Compound	Symmetry	Case	Functional	Volume per atom [A^3/atom]
L12 LaTl$_3$	-	-	DFT (r2SCAN)	28.6
CaMgFeH$_6$	No. 216	+0.75% (110) biaxial strain	SevenNet-0 (machine-learned potential)	8.6
Co3NiGeSi3	R3	+1% biaxial strain in the (0001) plane	DFT (PBEsol)	11.2
YSc$_2$GaN$_4$	No. 8	-	PET-OMat-S+D3(BJ) (machine-learned potential)	11.7
Cd$_3$SeTe$_2$	No. 44	-	DFT (r2SCAN)	33.0
Zn3GeO4	R3m	+1% biaxial strain in the (0001) plane	DFT (LDA)	12.0
ZrTaF$_6$	No. 225	-	MACE-MPA-0 (machine-learned potential)	19.0
ZrWMo$_4$N$_6$	No. 156	uniaxial strain ε = +2.4% along [1-100]	DFT (r2SCAN)	10.5